Compound  System  Theory  Remark  Barrier for the same area of wall without the defect [eV]
tungsten substituted for titanium at the head-to-tail 90° (101) domain boundary in tetragonal PbTiO3  one defect per 89 Å² of domain wall, in charge state +2, at reduced coordinates (0.5, 0.5, 0.5) of the nonpolar parent cell  r2SCAN+rVV10  not checked against measurements; a lower bound  0.043
aluminum substituted on the hafnium site at the 180° domain wall on (010) in ferroelectric Pca2_1 Hf0.5Zr0.5O2  tetragonal pattern kept, polar layers in register, cations ordered in planes alternating along c, -1% biaxial strain across the polar axis, charge -1, defect at (0, 0, 0) of the non-polar parent cell, one defect per 53 Å² of wall, wall moving with O staying in its cation tetrahedron  r2SCAN+rVV10  not checked against measurements  0.097
silicon substituted on the hafnium site at the 180° domain wall on (010) in ferroelectric Pca2_1 HfO2  polar layers in register with the tetragonal pattern kept, +1% biaxial strain normal to the polar axis, 0 charge state, defect at non-polar parent-cell coordinates (0, 0, 0), one defect per 53 Å² wall area, wall motion without O leaving its cation tetrahedron  PBEsol on r2SCAN+rVV10 geometries  not checked against measurements  0.288
lutetium substituted on the hafnium site at the 180° domain wall on (010) in ferroelectric Pca2_1 Hf0.5Zr0.5O2  Pbca-like DW, reversed tetragonal mode, in-register polar layers, c-layered cations, q = -1, defect at nonpolar parent position (0, 0, 0), ADW = 53 Å² per defect, DW motion via the through-cation-plane O path  HSE06 on r2SCAN+rVV10 geometries  not checked against measurements  0.849
N-bound H⁺ at the 180° (21-30) DW in wz-AlN  IDB* structure, kink-kink separation 2.5 cells, kink-mediated wall motion using the existing kinks, defect charge state q = +1, areal density 1/(123 Å²) on the wall  r2SCAN+rVV10  not checked against measurements  1.518